First-principles data

(101)-oriented alpha-cristobalite SiO2 with 4.9 Q3 Si-OH surface sites per nm², band of the O-H stretch of weakly hydrogen-bonded OH bonded to Si (the lower in wavenumber of 2 such; one mode per cell) at the reacting site before the step O-SiMe3* + AlMe2(OiPr) → O-AlMe(OiPr)* + SiMe4 (earlier: SiMe3(NMe2) binds at O-H and loses NMe2 as HNMe2), cell area 1.6 nm² | rev-vdW-DF2 (remark: such values missed their lab check in r2SCAN+rVV10) | harmonic wavenumber: 3535 cm-1
wurtzite gallium(III) nitride [P63mc], Be–F defect pair (Be_Ga–F_i), charge 0, C1 symmetry, local vibrational mode: the 5th highest of 5, in a phonon gap | DFT-r2SCAN (remark: its lab check passed, but had no case like this) | harmonic wavenumber: 355 cm-1 | harmonic wavenumber (¹⁵N in place of ¹⁴N at an N 1.53 Å from the defect's F): 353 cm-1
o-hafnia [Pca21], C–Mg defect pair (CO–MgHf), charge +2, at a 3-fold site of O, C1 symmetry, local vibrational mode: the highest of 3, mainly a stretch of O-C | PBEsol at r2SCAN's lattice (remark: its lab check passed, but had no case like this) | harmonic wavenumber: 1288 cm-1
β-Si3N4(0001) functionalized with NH2 at 6.0/nm² and NH at 6.0/nm², band of the N-N stretch of NH2 bonded to N (one mode per cell) at the reacting site after the step N-MoF5* + N2H4 → N-MoF4(NHNH2)* + HF (earlier: MoF6 binds at N-H and loses F as HF; one surface proton had also moved), cell area 1.5 nm² | rev-vdW-DF2 (remark: such values missed their lab check in r2SCAN+rVV10; the product may have lower forms) | harmonic wavenumber: 1173 cm-1
monoclinic gallium(III) oxide, C–Si defect pair (CO–SiGa), charge -1, at a 4-fold site of O and a 4-fold site of Ga, Cs symmetry, local vibrational mode: the highest of 2, shared by the defect's C and Si | RPBE at r2SCAN's lattice (remark: its lab check passed, but had no case like this) | harmonic wavenumber: 1015 cm-1
amorphous InGaZnO4 surface model (OH coverage = 6.9 nm⁻²), band of the Ga-O stretch of O bonded to Ga and Mo (mixed with the Mo-O stretch of O bonded to Ga and Mo; one mode per cell) at the reacting site before the step O-MoO2Cl* + H2O → O-MoO2(OH)* + HCl (earlier: MoO2Cl2 binds at O-H and loses Cl as HCl), cell area 1.2 nm² | rev-vdW-DF2 (remark: such values missed their lab check in r2SCAN+rVV10; one small patch, and a learned potential made the glass; less sure, as it couples to atoms that were held) | harmonic wavenumber: 463 cm-1
Ir(111) (clean), band of the scissor of CH2 bonded to C and Ir (2 modes per cell) at the reacting site after the step ZnEt* → Zn* + Et* (earlier: ZnEt2 dissociates at its bond to Et), cell area 1.0 nm² | DFT-PBEsol (remark: such values missed their lab check in r2SCAN+rVV10; the product may have lower forms) | harmonic wavenumber (intensity-weighted mean): 1341 cm-1
Ru(0001) (clean), band of the rock of CH2 bonded to C and two Ru (mixed with the wag of CH2 bonded to C and two Ru; twist of CH2 bonded to C and two Ru; the highest in wavenumber of 3 such; one mode per cell) at the reacting site after the step Et* → CH2=CH2* + H* (earlier: Et is adsorbed alone), cell area 1.0 nm² | DFT-PBEsol (remark: such values missed their lab check in r2SCAN+rVV10; the product may have lower forms) | harmonic wavenumber: 1102 cm-1
surface-hydroxylated α-Al2O3(0001) with bridge-bonded OH at an areal density of 15.3 nm⁻², band of the bend of OH bonded to two Al and Ru (the lower in wavenumber of 2 such; one mode per cell) at the reacting site after the step Ru(chd)(CO)3 → Ru(chd)(CO)2* + CO (chd = 1,3-cyclohexadiene), cell area 1.4 nm² | r2SCAN+rVV10 (remark: such values missed their lab check in r2SCAN+rVV10; the product may have lower forms) | harmonic wavenumber: 872 cm-1